Computed values

clean hexagonal 4H-SiC(11-20), surface Si atom (bonded to 3 C, and to C of the adsorbate; 0.1 Å above the adsorbate-free surface's top heavy atom) beside reacted InMe3 (split into CH3In (on C and Si), CH3 (on Si) and CH3 (on C)), adsorbate coverage of 0.93 per nm² by r²SCAN ΔSCF on r²SCAN+rVV10 geometries (remark: its lab check passed, but had no case like this; other products may be lower) → Si 2p3/2 BE (vs. E_vac of the adsorbate-free surface, one-point calibration to experiment) 105.03 eV, EB(Si 2p3/2) − EB(substrate Si 2p3/2) -0.51 eV, ΔBE_initial(Si 2p3/2) vs. substrate peak -0.72 eV, screening component of the substrate-referenced silicon 2p3/2 binding-energy shift 0.21 eV
amorphous InGaZnO_x (In/Ga/Zn molar ratio 1/2/1), Zn atom (bonded to 3 O; to 4 O without the defect; 2.72 Å from the defect) at an O vacancy holding two H (charge 0; as two H on metals; the missing O was bonded to 2 Ga and 1 Zn; nearest metals Ga at 1.7 Å, Zn at 2.6 Å, Ga at 2.6 Å, Ga at 3.1 Å and Ga at 3.1 Å) by r2SCAN (remark: not checked against measurements; a learned potential made the glass; includes a lasting rearrangement of the glass; with the core hole its sign may differ) → initial-state Zn 1s core-level binding energy shift relative to the Zn average in the defect-free film 0.43 eV, Zn 1s binding energy shift in the initial-state approximation, relative to the same atom without the defect 0.33 eV
CuAu-ordered Ga0.5Al0.5As in #115, iodine-on-arsenic substitution, alloy with ordered site occupancies by HSE06 → transition level (2+/0) above Ev 1.46 eV, transition level (2+/0) below Ec 0.39 eV
2H-aluminium nitride, scandium-on-aluminum substitution adjacent to a titanium-on-aluminum substitution, charge +1, atom: N with 1 Ti at 1.90 Å, 2 Al at 1.90 Å and 1 Sc at 2.08 Å, 1.9 Å from the defect by HSE06 ΔSCF on r²SCAN geometries (remark: such values missed their lab check) → EB(N 1s) − EB(N 1s, perfect crystal) 0.61 eV
amorphous InGaZnO_x (In/Ga/Zn molar ratio 3/1/1), O atom (bonded to 2 In and 1 Zn; 2.99 Å from the defect) at an O vacancy holding two H (charge +2; as one H on metal and a hydroxyl; the missing O was bonded to 3 In and 1 Zn; nearest metals In at 2.1 Å, In at 2.2 Å, Zn at 2.7 Å, In at 2.7 Å and Zn at 2.9 Å) by LAK on r²SCAN geometries (remark: such values missed their lab check; a learned potential made the glass) → ¹⁷O quadrupole coupling C_Q (eQV_zz/h) 3.96 MHz
a-Ga-Zn-O (cation ratio Ga:Zn = 1:5), O atom (bonded to 1 Ga and 2 Zn; 3.04 Å from the defect) at an O vacancy holding one H (charge -1; as H on metal; the missing O was bonded to 4 Zn; nearest metals Zn at 1.9 Å, Zn at 2.0 Å, Zn at 2.1 Å, Zn at 2.2 Å and Zn at 3.4 Å) by r2SCAN (remark: not checked against measurements; a learned potential made the glass; it may ionize in a larger cell; metals trap two of the electrons, and in HSE06 such forms are almost never as stable as charge +1; without the cell's charged background, about 0.2 eV higher per unit of positive charge; with the core hole its sign may differ) → initial-state O 1s core-level binding energy shift relative to the O average in the defect-free film -0.29 eV, O 1s binding energy shift in the initial-state approximation, relative to the same atom without the defect -0.07 eV
aqueous reaction Si(OH)3-CH3 + H2O (Si–C cleavage, low-k organosilicate cluster model), 1 extra explicit H2O, pure water with no added etchant, direct, adduct-free by r²SCAN-D4/SMD//B3LYP-D4 (remark: this method missed its lab check) → G(reactant complex) − G(separated reactants) at 25 °C 9.5 kJ mol⁻¹, ΔGTS (relative to separated reactants, Si-O formation, Si-C cleavage, H transfer, T = 25 °C) 189.8 kJ mol⁻¹, ΔG of the product complex vs. separated reactants (25 °C) -78.9 kJ mol⁻¹
amorphous In-Ga oxide (In:Ga = 1:5), O atom (neighbours Ga at 1.88 Å (which has 5 O), Ga at 1.89 Å (5 O), Ga at 1.98 Å (4 O); 2.93 Å from the defect) at an O vacancy (charge 0; the missing O was bonded to 3 Ga; nearest metals Ga at 1.4 Å, Ga at 1.7 Å, Ga at 2.8 Å, Ga at 3.1 Å and Ga at 3.3 Å) by r²SCAN with half a core hole (remark: such values missed their lab check; a learned potential made the glass; includes a lasting rearrangement of the glass) → defect-induced shift of the same atom's O K-edge onset -1.07 eV, shift of the intensity-weighted mean energy of the O K-edge absorption vs. the same atom with the defect absent -0.05 eV
ordered Hf0.5Zr0.5O2 in #7, oxygen monovacancy adjacent to a hydrogen interstitial, on the O sublattice with 1 Hf and 2 Zr neighbours, average bond length 2.11 Å, total magnetization 0 μB for q = -1 and 1 μB for q = -2, in a metastable structure at q = -1 by r2SCAN (remark: the host also self-traps holes; such energies were too low in their lab check) → Eem^vert (h⁺ capture, initial q = -2) 3.31 eV
reaction Ni(dmap)2* → Ni(CH3N(CH3)CHCH(CH3)O)(dmap)* + H* on Ni/Si-terminated NiSi(111) precovered with 1.3 dmap per nm², 1.54 nm² cell, dmap: 1-dimethylamino-2-propoxide by rev-vdW-DF2 (remark: further bonds break past the saddle) → breaking C-H bond distance at the TS 1.91 Å, transition-state imaginary-mode wavenumber with immobile slab atoms, sign dropped 402 cm-1, net charge on the adsorbate at the saddle point (Bader partitioning) -1.55 e, ΔE_ZPE‡ for the forward reaction -0.20 eV
aqueous Si-Ge scission with the HF/H3O⁺ pair as the etchant (SiH3-GeH3 cluster for SiGe), adduct-free direct pathway, 1 M etchant as a preformed complex, 3 added explicit waters by DLPNO-CCSD(T)/CBS//B3LYP-D4 plus ωB97M-V/SMD solvation (remark: this method missed its lab check) → G(reactant complex) − G(separated reactants) at 25 °C 32.3 kJ mol⁻¹, free-energy barrier from the separated reactants at 25 °C for forming Si–F and breaking Si–Ge with 3 H transfers 127.3 kJ mol⁻¹, ΔG of the product complex vs. separated reactants (25 °C) -54.8 kJ mol⁻¹
monoclinic ZrO2 in P21/c, Se on O's site, on the O site with 3 Zr neighbours at a mean 2.09 Å, net spin 0 μB at charge +2 and 1 μB at charge +1, in a metastable form at charge +2 by r2SCAN (remark: it has rearranged away from the named sites; one charge is never the lowest (negative U); the host also self-traps holes; such energies were too low in their lab check) → Eem^vert (h⁺ capture, initial q = +1) 0.12 eV, E_abs for hole photoemission to the valence band from q = +2 (vertical) 3.72 eV
amorphous InGaZnO_x (In/Ga/Zn molar ratio 4/1/1), In atom (bonded to 6 O; 3.79 Å from the defect) at interstitial H (charge -1; as H on metal; nearest metals Zn at 1.6 Å, In at 1.9 Å, Ga at 2.8 Å, In at 2.9 Å and Ga at 3.0 Å) by LAK on r²SCAN geometries (remark: such values missed their lab check, which had only other elements; a learned potential made the glass; usually not the lowest form at this charge; includes a lasting rearrangement of the glass) → ¹¹⁵In quadrupolar coupling constant C_Q -222 MHz
TaC in Fm-3m, in shear on (001) along [110], other stresses relaxed by r2SCAN → true stress in shear at 1.4% strain 2.68 GPa, true stress in shear at 3.5% strain 6.76 GPa, true stress in shear at 7% strain 13.5 GPa, true stress in shear at 10.5% strain 19.7 GPa, true stress in shear at 14% strain 25.6 GPa, true stress in shear at 17.5% strain 30.9 GPa
reaction W((CH3)3CN)2(N(CH3)2)2(g) + 12 H2O(g) → W(s) + 12 CO(g) + 27 H2(g) + 2 N2(g) by ωB97M-V with measured sublimation enthalpies (remark: this method missed its lab check) → reaction enthalpy at 298 K 18.71 eV
bilayer GaS (parallel, AbbA BccB → AbbA CaaC sliding), under +4% biaxial strain, stacking listed bottom to top, anions in uppercase by r²SCAN+rVV10 (remark: not checked against measurements) → shear domain wall energy γDW from the Frenkel-Kontorova model 0.728 eV/nm, tensile domain wall energy (Frenkel-Kontorova model) 1.142 eV/nm, tensile domain wall width (Frenkel-Kontorova model) 6.06 nm
isolated Ru adatom at the A-type step (square microfacet) of Ru(0001), with every third edge site occupied by Co by transition-state theory on r²SCAN+rVV10 with PBEsol's prefactor (remark: this method missed its lab check on barriers; functionals disagree on its spin; the added element's arrangement is assumed; the prefactor is assumed, and may be tenfold off) → per-path rate constant for interlayer exchange down the step at 25 °C 88000 s⁻¹, per-path rate constant for interlayer exchange down the step at 100 °C 3e+06 s⁻¹, per-path rate constant for interlayer exchange down the step at 250 °C 1.6e+08 s⁻¹, per-path rate constant for interlayer exchange down the step at 400 °C 1.5e+09 s⁻¹
amorphous In-Ga-Zn oxide (In:Ga:Zn = 3:2:1), In atom (bonded to 5 O and 1 H; to 5 O without the defect; 2.17 Å from the defect) at interstitial H (charge -1; as H on metal; nearest metals In at 1.9 Å, In at 2.2 Å, In at 2.7 Å, In at 2.8 Å and Ga at 2.9 Å) by r2SCAN (remark: such values missed their lab check, which had only other elements; a learned potential made the glass; usually not the lowest form at this charge) → ¹¹⁵In quadrupolar coupling constant C_Q -188 MHz, asymmetry parameter η of the electric field gradient tensor 0.81
HfO2 (amorphous, 6.7 surface OH per nm²), Cl atom (bonded to Nb; Cl-Nb 2.32 Å; one of 3 alike) of intact adsorbed NbCl5, adsorbate coverage of 0.84 per nm² by HSE06 ΔSCF on r²SCAN+rVV10 geometries (remark: not checked against measurements; one small patch, and a learned potential made the glass; a bond of the surface opens) → Cl 2p3/2 binding energy shift with respect to the mean Cl bonded to Nb in the free NbCl5 molecule (5 atoms) -3.05 eV
the reaction SiH2Cl2* → SiH2Cl* + Cl* on Si-terminated Mo3Si(110) precovered with 5.9 I per nm², 1.35 nm² cell by harmonic transition-state theory on RPBE//rev-vdW-DF2 (remark: the saddle has no imaginary mode on a rigid slab; the layer rearranges into a higher form than its reference, and a lower one may exist; any barrier to entering the layer is left out; DFT didn't follow the whole path) → log10(sr) at 300 °C, with sr the reactive sticking coefficient without blocking by the layer -32.1
TiN(100) (clean surface), surface Ti atom (bonded to 5 N, and to O of the adsorbate; 0.1 Å below the adsorbate-free surface's top heavy atom; one of 3 alike) beside intact adsorbed Si(OEt)4, adsorbate coverage of 0.86 per nm² by PBEsol ΔSCF on r²SCAN+rVV10 geometries (remark: its lab check passed, but had no case like this; its calibration, in a metal, may not carry over) → Ti 2p3/2 BE (vs. EF, one-point calibration to experiment) 454.87 eV
α-cristobalite SiO2(101) with a single-silanol density of 4.9 nm⁻², band of the bend of OH bonded to Hf (one mode per cell) at the reacting site after the step O-Hf(OMe)3* + H2O → O-Hf(OH)(OMe)2* + MeOH (earlier: Hf(OMe)4 monomer binds at O-H and loses OMe as MeOH), simulation cell of 1.6 nm² by rev-vdW-DF2 (remark: such values missed their lab check in r2SCAN+rVV10; the product may have lower forms; less sure, as it couples to atoms that were held) → harmonic frequency ω 727 cm-1
gas-phase dissociative electron attachment e⁻ + NiH(iPr-amd) → NiH + iPr-amd⁻, iPr-amd: N,N'-diisopropylacetamidinato by r²SCAN-D4//ωB97X-D3(BJ) (remark: not checked against measurements) → thermochemical threshold Eth(0 K) 1.44 eV
hydroxylated α-Al2O3(0001), with 15.3 bridging OH per nm², C atom (in a molecule with no bond to the surface; bonded to 2 H and 2 C) of intact adsorbed EtCOOH, coverage 0.73 per nm² by r²SCAN+rVV10 → d(C–H) 1.09 Å, smallest bonded C–C distance 1.51 Å, max. C-C bond distance 1.52 Å, perpendicular height above the outermost heavy atom of the adsorbate-free substrate 4.5 Å
GaN(0001) with 0.75 ML Cl (three per four top-layer Ga atoms), one impact of a neutral 25 eV Ar atom, normal incidence, aimed 0.1 Å from the highest Ga atom, on a line passing 1.78 Å from Cl 1.8 Å above the top and 1.85 Å from Cl 1.8 Å above the top, slab at 0 K, depth measured below the host's highest atom, negative above it by r²SCAN molecular dynamics (remark: the total energy wasn't well conserved; one trajectory, not a mean) → potential energy change at 380.3 fs 11.41 eV, potential energy change at 506.6 fs 9.74 eV
an intermediate of the gas-phase ligand exchange MoCp2Cl2 + Al(CH3)3 → Mo(CH3)Cp2Cl + Al(CH3)2Cl, singlet, whose only reacting bonds are the old Al-C and the new Al-Cl, off the path by ωB97M-V//ωB97X-D3(BJ) (remark: not checked against measurements; spin-contaminated) → H_rel (298 K, separated reactants as zero) 3.3 kJ mol⁻¹
interstitial H atom near the interface of HfO2 with GaN(0001), 0.1 Å into GaN from interface 2, N face (000-1) of GaN against HfO2, bonded to 1 N at charge +1 and to 3 Hf at charge -1 by r2SCAN (remark: one site in one model; shallow levels aren't counted; includes a wider rearrangement of the stack) → equilibrium trap charge state with the Fermi level at Ev of GaN 1 e, thermodynamically stable charge state at EF = E_CBM in GaN -1 e
short-circuited Mo(110)/Pca2_1-HfO2(001)/Mo(110) heterostructure, 8 cation planes thick, bcc Mo strained to fit the film, abrupt single-domain model, polarization counted from cubic fluorite, with 1 O removed for each outermost cation at its top interface, polarized toward the top interface by RPBE on r²SCAN+rVV10 geometries (remark: not checked against measurements; an energy is sensitive to the k-mesh; includes any change in the interface's reconstruction) → uncorrected ΔE_red (stoichiometric → reduced interface, vs. O2 at 0 K) 4.05 eV per O removed
XeF2 on the clean wurtzite ZnO(10-10) surface, non-dissociative adsorption, θ = 0.75 nm⁻² by r²SCAN+rVV10 (remark: not checked against measurements; at best metastable, as a reacted form is lower in r2SCAN+rVV10) → electronic adsorption energy ΔE_ads, exothermic negative -0.88 eV
diamond cubic Si in Fd-3m, Pt on Si's site next to interstitial Na, charge 0, spin 1/2, about C1 symmetry, nucleus: Si with 1 Pt at 2.32 Å and 3 Si at 2.33 to 2.38 Å, 2.32 Å from the atom with the most spin by HSE06 (remark: the ground state is unsure) → net spin within the atom's Voronoi cell 0.112 electrons, s-orbital spin population in the atom's PAW sphere 0.007 electrons, p-orbital spin population in the atom's PAW sphere 0.035 electrons, atomic d spin population ρd (PAW sphere) 0.003 electrons
BF2 on the (100) surface of iridium by rev-vdW-DF2 → net charge of the adsorbed species by Bader analysis 0.08 e, adsorbate-induced work function change, one adsorbate per 1.19 nm² 0.25 eV, maximum harmonic vibrational wavenumber of the adsorbate 1255 cm-1
Pca2₁ ZrO2 with Al on 6.25% and Ta on 6.25% of the cation sites, (001) layer under equibiaxial strain of 0%, one Zr28Al2Ta2O64 special quasi-random cell, domain-wall-free polarization reversal through the tetragonal phase by LDA (remark: the same calculation in r2SCAN+rVV10 missed its lab check; real films switch at far lower fields) → intrinsic switching field from the maximum slope of the energy path, forward 7.9 MV/cm, ideal coercive field from the steepest point of the switching energy profile, backward 8.8 MV/cm